First-principles data

Compound & Symmetry & Method & Mean plasma frequency [eV] \\
\hline
Al₂GaTi & I4/mmm, #139 & r2SCAN, from the Fermi surface & 4.62 \\
HfNbPt₆ & P6₃/mmc, #194 & r2SCAN, from the Fermi surface & 2.55 \\
Hf₄N₄Zr & I4/m, #87 & r2SCAN, from the Fermi surface & 4.47 \\
SiW & P2₁3, #198 & r2SCAN, from the Fermi surface & 4.11 \\